r2SCAN on HSE06 geometries run on IGZO (P2/m), Al(Ga)–F(i) center, Ga and Zn ordered in rows, charge +2, spin 3/2, about C1 symmetry, nucleus: O with 1 Ga at 1.84 Å and 1 Al at 1.96 Å, 3.74 Å from the atom with the most spin finished: electric quadrupole interaction constant eQV_zz/h of O-17 = -8.23 MHz, N↑ − N↓ in the atom's Voronoi cell = 0.562 electrons
HSE06 on r2SCAN geometries run on a-In–Ga–Zn–O with cation ratio In:Ga:Zn = 4:1:1, O atom (bonded to 3 In and 1 Ga; 2.68 Å from the defect) at an O vacancy holding one H (charge +1; as H on metal; the missing O was bonded to 4 In; nearest metals In at 2.0 Å, In at 2.1 Å, In at 2.2 Å, In at 2.8 Å and In at 3.7 Å) (remark: such values missed their lab check; a learned potential made the glass) finished: ¹⁷O quadrupole coupling C_Q (eQV_zz/h) = 2.19 MHz
DFT-r2SCAN run on monoclinic hafnium oxide, C(O)–Ti(Hf) center, in its lowest form at each charge (remark: not checked against measurements) finished: lowest principal elastic dipole moment at charge -2 and E_F = E_v (positive sign: defect expands the lattice) = -2.8 eV, intermediate principal component of the defect elastic dipole in charge state -2, Fermi energy at the valence-band maximum, positive for a defect that expands the host = 2.7 eV, largest principal value of the elastic dipole tensor in charge state -2 with the Fermi level at the VBM (positive for lattice expansion) = 9.1 eV
RPBE//rev-vdW-DF2 run on the reaction Si3H8* → SiH3SiH2SiH2* + H* on Si-terminated NiSi2(111) (remark: the reactant is unbound in this method, so this means little) finished: barrier height from the adsorbed reactant to the transition state = 0.87 eV
rev-vdW-DF2 run on reaction Al(EtCp)(CH3)* → Al(EtCp)* + CH3* on Al/Co-terminated CoAl(110) (remark: this method puts whole depositions too far uphill) finished: ΔE of reaction with adsorbates at infinite separation = 0.17 eV
ωB97M-V//ωB97X-D3(BJ) run on homogeneous gas-phase silylation step MoCl5 + SiH4 → Mo(SiH3)Cl4 + HCl (remark: not checked against measurements) finished: Δ_rH(298 K) = 19.3 kJ mol⁻¹, Gibbs free energy change for the reaction at 100 °C and 1 bar = 14.2 kJ mol⁻¹, Gibbs free energy change for the reaction at 200 °C and 1 bar = 13.0 kJ mol⁻¹, Gibbs free energy change for the reaction at 300 °C and 1 bar = 11.7 kJ mol⁻¹, Gibbs free energy change for the reaction at 400 °C and 1 bar = 10.3 kJ mol⁻¹
rev-vdW-DF2 run on saddle-point configuration for an inward S hop at the Rh(111) surface, 1.8 S atoms/nm², between its most stable site on the surface and that up to 2.15 Å deep (remark: the saddle leads to a state with a displaced host atom) finished: height of the sulfur atom over the uppermost atoms of the pristine surface = 0.43 Å, nearest S–Rh separation = 2.08 Å, AIM atomic charge q_S = -0.24 e
DFT-r2SCAN run on wurtzite Al0.83Sc0.17N containing 2.08 at.% yttrium relative to total cations, stress-free, one quasi-random Al39Sc8YN48 cell finished: static dielectric constant in the c-plane, strain-clamped = 8.83, static relative permittivity ε_r along c at constant strain = 11.03
PBE0-D3(BJ)//ωB97X-D3(BJ) run on gas-phase dissociative electron attachment e⁻ + Sn(OH)(acac) → Sn(OH) + acac⁻, acac: acetylacetonato (remark: not checked against measurements) finished: thermodynamic threshold (T = 0 K) = 1.15 eV
r2SCAN+rVV10 run on 0°-aligned MoS2 bilayer undergoing interlayer slip from AbA-BcB to AbA-CaC stacking, under a vertical pressure of 1 GPa, sites lettered from the bottom, anions in capitals (remark: this method missed its lab check) finished: shear domain wall width (Frenkel-Kontorova model) = 3.50 nm
DD-r2SCAN run on CuAu-I ordered InGaAs2 (P-4m2), As on Ga's site, an ordered alloy, in its lowest form at each charge (remark: not checked against measurements) finished: relaxation volume (charge state +1, electron reservoir at the VBM) = 9.9 Å3, charge-state +1 relaxation volume, Fermi level pinned to the conduction band edge = 25.9 Å3, dΔE_f/dε for (001) in-plane biaxial strain (positive in tension), q = +1, ε_F = 0 at the VBM = -84 meV/%, change in formation energy per unit tensile strain under uniaxial stress along [100] of the tetragonal cell, charge state +1, Fermi level at the valence band maximum = -41 meV/%
scalar-relativistic LDA run on an isolated pair of neutral Ca and Nb atoms, lowest electronic state found, relative to the separate atoms (remark: not checked against measurements) finished: interaction energy ΔE_int at 1.2 Å = 50.34 eV, interaction energy ΔE_int at 1.3 Å = 32.27 eV, interaction energy ΔE_int at 1.4 Å = 20.26 eV, interaction energy ΔE_int at 1.5 Å = 12.31 eV, interaction energy ΔE_int at 1.6 Å = 7.127 eV, interaction energy ΔE_int at 1.8 Å = 1.676 eV
PBEsol on rescaled r2SCAN geometries run on tantalum phosphide (I4_1md), isolated [100] wire in vacuum, 0.49 nm in diameter,, 4 atoms per repeat, as Ta2P2, 300 K, current along the wire (remark: not checked against measurements) finished: ballistic electrical conductance for a chemical potential shift of -0.2 eV = 2.12 G₀, ballistic electrical conductance for a chemical potential shift of -0.1 eV = 2.18 G₀, ballistic electrical conductance for a chemical potential shift of +0.1 eV = 0.969 G₀, ballistic electrical conductance for a chemical potential shift of +0.2 eV = 1.01 G₀
r2SCAN+rVV10 run on α-AlF3(01-12) with one added AlF3 unit, reaction Al(NH3)* + NH3(g) → Al(NH3)2* at the added Al atom (originally bonded to 5 F), 1.92 nm² cell (remark: not checked against measurements; a state may be metastable) finished: ΔE_uptake of the ligand = -1.86 eV
DFT-r2SCAN run on amorphous Ga2O3, Ga atom (bonded to 4 O and 2 H; to 5 O without the defect; 1.65 Å from the defect) at an O vacancy holding two H (charge 0; as two H on metals; the missing O was bonded to 3 Ga; nearest metals Ga at 1.7 Å, Ga at 1.9 Å, Ga at 2.1 Å, Ga at 2.9 Å and Ga at 3.2 Å) (remark: such values missed their lab check; a learned potential made the glass) finished: C_Q (e²qQ/h) of ⁷¹Ga = 17.0 MHz, quadrupole asymmetry parameter η = 0.81
harmonic transition-state theory on optB88-vdW//rev-vdW-DF2 run on the reaction SiF3N(CH3)2* → N(CH3)2* + SiF3* on Si-terminated tetragonal WSi2(112) (remark: the same calculation in rev-vdW-DF2 missed its lab check on barriers) finished: log10 of the forward rate coefficient in s⁻¹ at 200 °C = 5.0, log10 of the forward rate coefficient in s⁻¹ at 300 °C = 6.2, log10 of the forward rate coefficient in s⁻¹ at 400 °C = 7.1, base-10 logarithm of the per-site reverse rate constant in s⁻¹ at 300 °C and unit coverages = -1.7, log10 of the reaction probability per incident gas molecule at 300 °C = -4.5
r2SCAN ΔSCF on HSE06 geometries run on amorphous Al2O3 on ZnO(11-20), Al atom (bonded to 5 O at 1.85 to 1.92 Å; 0.8 Å into the amorphous Al2O3 from the interface) in a stack (remark: atoms' shifts narrowly missed their lab check; one small model of the interface; the frozen core made Al's shifts 12% off in test molecules) finished: Al 2p binding energy shift relative to the average inside the amorphous Al2O3 = 0.13 eV
HSE06-D3//r2SCAN+rVV10 run on HCHO adsorbed on Si(100)-(2×1) with one OH and one H per dimer, all OH on the same side of the row, coverage 0.85 per nm², intact (remark: not checked against measurements; at best metastable, as a reacted form is lower in r2SCAN+rVV10) finished: adsorbate binding energy E_b (more negative = stronger binding) = -0.50 eV
DFT-PBEsol run on aluminum nitride (P6_3mc), wurtzite structure, in shear on (0001) along [2-1-10], other stresses relaxed finished: τ_true(γ = 1.4%) = 1.55 GPa, τ_true(γ = 3.5%) = 3.86 GPa, τ_true(γ = 7%) = 7.50 GPa, τ_true(γ = 10.5%) = 10.7 GPa, τ_true(γ = 14%) = 13.5 GPa, τ_true(γ = 17.5%) = 15.6 GPa
CCSD(T)//ωB97X-D3(BJ) run on abstraction reaction MoOCl3 + CH3 → MoOCl2 + CH3Cl in the gas phase (remark: the same calculation in ωB97M-V missed its lab check on transition metals' reaction enthalpies) finished: Δ_rH(298 K) = -28.4 kJ mol⁻¹
DFT-r2SCAN run on B-tantalum pentoxide, As(i) finished: Bader charge on As for defect charge state q = +5 = 2.90 e, Bader charge on As for defect charge state q = +3 = 1.83 e, Bader charge on As for defect charge state q = -1 = 0.17 e
r2SCAN with HSE06 band edges run on zirconia (P4_2/nmc), W(Zr) finished: most positive stable charge = 2 e, lowest stable defect charge state = -4 e
ωB97X-D3(BJ) run on pre-reactive complex in the gas-phase reaction of Al(CH3)3 with SiF(OSiH3)3 to give Al(CH3)2F and Si(CH3)(OSiH3)3, singlet; second reactant: a molecular model of a fluoride; surface modeled: silica finished: aluminum–carbon distance for the bond that the reaction cleaves = 1.97 Å, Al-C MBO (bond broken on reaction) = 1.03, silicon–fluorine distance for the bond that the reaction cleaves = 1.58 Å, Si-F MBO (bond broken on reaction) = 1.23, d(Al–F) for the bond formed by the reaction = 3.58 Å, aluminum-fluorine bond order from Mayer analysis for the bond that the reaction forms = 0.00
scalar-relativistic r2SCAN run on an isolated pair of neutral F and Os atoms, lowest electronic state found, the interaction energy over the bare nuclei's repulsion (remark: not checked against measurements; lacks spin-orbit coupling, which matters here) finished: screening function Φ(R = 0.8 Å) = 0.0137, screening function Φ(R = 0.9 Å) = 0.00899, screening function Φ(R = 1 Å) = 0.00584, screening function Φ(R = 1.1 Å) = 0.00364, screening function Φ(R = 1.2 Å) = 0.00209, screening function Φ(R = 1.3 Å) = 0.00104
r2SCAN on r2SCAN+rVV10 geometries run on a-SiO2 after densification, one Xe atom, at one cell's lowest site, centred 2.41 Å from the nearest atom of the undisturbed glass, closest contact Xe to O 2.92 Å (remark: not checked against measurements; the glass is a bond-switching model) finished: E(host + dissolved gas) − E(host) − E(free gas) = 1.61 eV
RPBE//rev-vdW-DF2 run on the reaction MoH((CH3)3CN)2Cl* → Mo((CH3)3CN)2Cl* + H* on Mo(110) (remark: this method puts whole depositions too far uphill; a ligand is bound by another atom than usual) finished: ΔE of reaction with adsorbates at infinite separation = 0.10 eV
DFT-r2SCAN run on polar orthorhombic (Pca21) ZrO2 with Gd on 6.25% of the cation sites and F on 3.12% of the anion sites, stress-free, one quasi-random Zr30Gd2O62F2 cell, single domain, axis 1 the long one and 3 along the polarization as counted from fluorite (remark: not checked against measurements) finished: stress-form piezoelectric constant (e33) = -1.40 C/m², stress-form piezoelectric constant (e31) = -1.83 C/m², stress-form piezoelectric constant (e32) = -1.73 C/m², stress-form piezoelectric constant (e15) = -0.29 C/m², stress-form piezoelectric constant (e24) = 0.76 C/m²
ωB97M-V without VV10//ωB97X-D3(BJ) run on gaseous AgCl(PH3), name: chloro(phosphine)silver (remark: not checked against measurements) finished: average static electronic dipole polarizability = 10.6 Å3
LAK on r2SCAN geometries run on Si:Ga (Fd-3m, [Ga] = 3.9×10²⁰ cm⁻³, 0.781% of Si sites), periodic array of neutral dopants, at the undoped r2SCAN lattice, no spin-orbit coupling (remark: the same calculation in HSE06 missed its lab check) finished: calculated E_g(charged) − E_g(neutral) for the undoped host with as many holes in jellium = 0.008 eV, optical effective mass of the undoped host with the same number of holes in a jellium background = 0.361 m_e, ħω_p (unscreened, undoped host with jellium background, equal hole density) = 1.22 eV
HSE06 + transition-state theory with a kT/h prefactor run on a Si dangling bond (backed by one Ge, one O and one Si) near the interface of HfO2/SiO2 on Si0.75Ge0.25(001) strained to Si, 0.6 Å into the Si0.75Ge0.25 from interface 1, the upper (001) face of Si0.75Ge0.25 against SiO2, total charge 0, reaction: Si• + HF → Si-F + H (remark: one path at one site in one model; the released atom ends up bonded, not free; an end point may not be fully relaxed; not checked against measurements) finished: decadic logarithm of the ZPVE-corrected rate constant of the reverse reaction in s⁻¹ at 125 °C = -9.7, decadic logarithm of the ZPVE-corrected rate constant of the reverse reaction in s⁻¹ at 400 °C = -0.3
LDA on r2SCAN+rVV10 geometries run on (110)-oriented 180° domain wall in tetragonal PbTiO3, at +1% biaxial strain across the polar axis (remark: not checked against measurements; may not be converged with the cell's length) finished: barrier to domain-wall propagation by one step, whole wall moving together = 55.9 mJ/m²
r2SCAN + Boltzmann transport with electron-phonon scattering run on ordered Mg0.5Cd0.5Ag (Fm-3m) (remark: this method missed its lab check on Hall coefficients for a constant mean free path) finished: ordinary R_H (295 K, B → 0) = 0.325 ×10⁻¹⁰ m³/C, lattice-scattering-limited Hall mobility at 295 K = 7.4 cm2/V·s